Calculated properties

Compound	Theory	Remark	Dissociation energy at 0 K [eV]
the gas-phase dissociation SiF3(NCO)⁺ → SiF3⁺ + NCO	ωB97M-V//ωB97X-D3(BJ)	not checked against measurements	2.67